Calculated properties

At the HSE06 level, oxygen-vacancy–hydrogen complex near the interface of an amorphous Al2O3 film on amorphous SiO2 (0.5 Å into the amorphous SiO2 from interface 1) (remark: one site in one model; includes a wider rearrangement of the stack; the passivant doesn't stay bonded at the defect; an unsure charge correction; its depth differs with its charge; not checked against measurements) shows a binding energy (positive if bound) relative to interstitial H 4.3 Å into the amorphous SiO2 (Fermi level at the VBM of amorphous Al2O3) of 0.19 eV.